Calculated properties

| Formula | Space group | Functional | Result | expt. |
|---|---|---|---|---|
| SnGeF6 | P312 | DFT-HSE06 | theoretical least direct gap 4.68 eV | - |
| Lu6Ge4O17 | P2/c | DFT-HSE06 | theoretical least direct gap 5.38 eV; theoretical band gap with spin-orbit coupling 5.36 eV; density 7.24 g/cm³; energy above competing phases -8 meV/atom | - |
| LaTa3O9 | P63/m | DFT-HSE06 | theoretical least direct gap 5.48 eV | - |
| Sc2S3 (scandium(III) sulfide) | P2_1/m | r²SCAN+rVV10 | theoretical least direct gap 1.19 eV | Sc2S3 (Fddd): band gap 2.8 eV |